Simulation summary

DFT (r2SCAN) gives NiPtZn3Si (F-43m) a ρ_calc of 9.61 g/cm³, an energy relative to the most stable decomposition products of 83 meV per atom, a crystal binding energy relative to isolated atoms of 3.61 eV/atom and a density of states at the Fermi energy of 0.33 per eV per atom.